Computed values

At the DFT (LDA) level, Ta<sub>2</sub>CrRh<sub>9</sub> (P-3m1) shows a DOS near E<sub>F</sub> (about ±0.4 eV) of 0.850 states/eV per atom, an electron spin polarization in an energy window around E<sub>F</sub> of 25.27 % and a highest spin moment of any atom of 1.471 Bohr magnetons. According to DFT (PBEsol), TiNi<sub>3</sub> (Fmmm) (remark: doubtful: it relaxed to a cell whose proportions differ from the given one's by over 8%) has a DOS near E<sub>F</sub> (about ±0.4 eV) of 0.965 states/eV per atom and a highest zone-center phonon frequency of the computed cell of 282.7 1/cm. At the DFT (r2SCAN) level, fluorite-type cobalt disilicide (Fm-3m) shows a DOS near E<sub>F</sub> (about ±0.4 eV) of 0.299 states/eV per atom, an arithmetic mean of the Voigt and Reuss shear moduli of 86.46 GPa, a polycrystalline Young's modulus (Hill) of 226.8 GPa, an elastic stiffness constant C<sub>11</sub> of 280.2 GPa, an elastic stiffness constant C<sub>12</sub> of 160.6 GPa and an elastic stiffness constant C<sub>44</sub> of 110.7 GPa. Experimentally, CoSi2 (Fm-3m) has a Young's modulus of 160 GPa, a C11 of 225 GPa (single crystal, 298 K, ultrasonic), a C12 of 138 GPa (single crystal, 298 K, ultrasonic) and a C44 of 84 GPa (single crystal, 298 K, ultrasonic). According to DFT (PBEsol), CoTe5 (P2/m) has a DOS near E<sub>F</sub> (about ±0.4 eV) of 0.647 states/eV per atom and a highest zone-center phonon frequency of the computed cell of 244.2 1/cm. At the DFT (PBEsol) level, NbPdSi (Pnma) (fixed HfPdSi cell) shows a DOS near E<sub>F</sub> (about ±0.4 eV) of 0.601 states/eV per atom. According to HISS, Nb<sub>4</sub>S<sub>3</sub>Se<sub>5</sub> (P3m1) has a DOS near E<sub>F</sub> (about ±0.4 eV) of 0.602 states/eV per atom. At the hybrid DFT (HSE06) level, TaZr<sub>2</sub>C<sub>3</sub> (P4/nmm) shows a DOS near E<sub>F</sub> (about ±0.4 eV) of 0.185 states/eV per atom. According to MS-B86bl, Pt2InF8 (C2/m) (+2% biaxial strain in the (010) plane) has a DOS near E<sub>F</sub> (about ±0.4 eV) of 0.224 states/eV per atom. At the DFT (r2SCAN) level, Li<sub>3</sub>EuBi<sub>2</sub>S<sub>6</sub> (C2/m) shows a DOS near E<sub>F</sub> (about ±0.4 eV) of 0.396 states/eV per atom, an electron spin polarization in an energy window around E<sub>F</sub> of 48.35 % and a highest spin moment of any atom of 6.418 Bohr magnetons. At the mBEEF level, MgCdPd3Si (R3m) shows a DOS near E<sub>F</sub> (about ±0.4 eV) of 0.260 states/eV per atom. At the AM05 level, Fe4Pd6ZnAg (I4/mmm) shows a DOS near E<sub>F</sub> (about ±0.4 eV) of 0.712 states/eV per atom, an electron spin polarization in an energy window around E<sub>F</sub> of -57.08 % and a highest spin moment of any atom of 3.072 Bohr magnetons. According to DFT (r2SCAN), Ti<sub>5</sub>NbCN<sub>5</sub> (P3m1) has a DOS near E<sub>F</sub> (about ±0.4 eV) of 0.384 states/eV per atom. At the HISS level, Pd<sub>4</sub>AgAu<sub>3</sub> (R-3m) shows a DOS near E<sub>F</sub> (about ±0.4 eV) of 0.371 states/eV per atom and a mixing enthalpy with respect to R-3m PdAg and R-3m PdAu of -12.22 meV/atom. According to DFT (r2SCAN), PtSi (platinum silicide) (P4/nmm) has a DOS near E<sub>F</sub> (about ±0.4 eV) of 0.161 states/eV per atom. According to DFT (r2SCAN), MnFe2Sn3 (Cmmm) has a DOS near E<sub>F</sub> (about ±0.4 eV) of 0.544 states/eV per atom, an electron spin polarization in an energy window around E<sub>F</sub> of -12.08 % and a highest spin moment of any atom of 3.321 Bohr magnetons. According to v2-sregTM, La<sub>3</sub>SbBi<sub>2</sub> (Immm) has a DOS near E<sub>F</sub> (about ±0.4 eV) of 0.171 states/eV per atom.